Task: estimate the SevenNet-0 (machine-learned potential) result for orthorhombic Pb2ZrTiO6 (PZT 50/50) [Amm2, #38].
Answer: frequency of the lowest Γ-point optical mode (negative values denote imaginary frequencies) 42.77 cm^-1

Task: estimate the PBEsol result for orthorhombic SiSn [Imm2, #44] (+1.2% (001) biaxial strain).
Answer: longest Sn bond length in the first coordination shell 2.768 Å and (001) out-of-plane strain -1.084 %